Simulation summary

We ran PW91 on KMgAs (P4/nmm) and found that its minimum optical phonon frequency ω_min at the Γ point (imaginary modes negative) is 92.36 1/cm.
We ran revPBE on ordered W0.5Mo0.5N (P3m1) (at 6 GPa) and found that its V/N is 10.2 A^3/atom.
We ran SevenNet-l3i5 (machine-learned potential) on Mg2Co (P6222) and found that its V/N is 17.1 A^3/atom.
We ran PBEsol on ordered Hf0.25Zr0.25Ti0.5O2 (C222) (+1.6% uniaxial strain along [001], other dimensions held) and found that its E_strained − E_unstrained is 2.516 meV atom⁻¹ and its σ_uniaxial (tensile > 0) is 4.382 GPa.
When TiFeH2 (Pmma) is calculated with MACE-MPA-0 (machine-learned potential), the E_f is -0.31 eV/atom.
When SnF2 (P41212) (+1.6% uniaxial strain along [100], other dimensions held) is calculated with PET-OMat-S (machine-learned potential), the minimum optical phonon frequency ω_min at the Γ point (imaginary modes negative) is 33.11 1/cm.
We ran MACE-MPA-0+D3(BJ) (machine-learned potential) on BiSb3S6 (Cm) and found that its K0 is 31 GPa.
We ran HSE06@PBE on Li2SrMgP2O8 (P-3) and found that its calculated bandgap is 7.53 eV.